Computed values

Compound, Case, Method, Remark, Impurity segregation energy with respect to the substitutional position in bulk Cu (negative = attractive) [eV]
Mo at the Σ9 (221)[1-10] symmetric tilt grain boundary in fcc Cu, "substituting on the most compressed Cu site, one solute atom per 0.77 nm²", r2SCAN, this method missed its lab check, -0.10